Calculated properties

With r2SCAN-L, we obtain for CuGaO2 in Pm, monoclinic a total magnetic moment per atom of 0.03 μB per atom.
Calculations on AgTePSe in R3m, rhombohedral with PET-MAD-S 1.6 (machine-learned potential) (remark: without LO-TO splitting) yield a highest optical phonon frequency at Γ of 331 1/cm.
With r2SCAN, we obtain for V2TaNbO8 in Cmm2, orthorhombic (spins ferromagnetic) a maximum spin magnetic moment on a single atom of 1.823 Bohr magnetons.
Calculations on RuIrNi3Al5 in P4mm, tetragonal with MS1 yield a volume per atom of 12.4 Å3/atom.